CuKTe (Cmcm) was studied in DFT-PBEsol, where its mean electron mass equals 0.41 electron masses.